Simulation summary

According to PBEsol, ZrIrP(100) [Pnma, orthorhombic] (film 9.7 angstroms in thickness) has an electronic DOS in a window of about ±0.2 eV centered on the Fermi energy of 0.421 states/eV per atom.
At the HSE06 level, the (111) surface of CmPd3 [Pm-3m] (9.4 Å film) (remark: not the ground state) shows a calculated bandgap of 0.00 eV.
According to HSE06, ZrCuSi(001) [Pnma, orthorhombic] (film 10.8 angstroms in thickness) has an electronic DOS in a window of about ±0.2 eV centered on the Fermi energy of 0.422 states/eV per atom.
According to HSE06+D3(BJ), a two-dimensional structure of PtSSe [P-3m1, trigonal] (4-layer stack) (remark: doubtful: this k-mesh is coarse for a metal) has a conduction band minimum below the vacuum level of 4.00 eV.